## strontium tungsten oxide (SrW6O12) in R-3
r2SCAN meta-GGA results
calculated band gap Eg: 2.19 eV

## Zn2Ge3Ta2O13 in P-1
r2SCAN meta-GGA results
calculated minimum vertical gap between the valence and conduction bands: 3.20 eV